Computed values

crystal, case, method, remark, stable charge state q for any E_F in the a-Si₃N₄ gap [e]
a Si dangling bond (backed by three N) with added H near the interface of SiO2 on Si3N4 (model 2), 2.4 Å into the amorphous Si3N4 from interface 2, HISS, one site in one model; shallow levels aren't counted; a lower structure may be missing, 0.00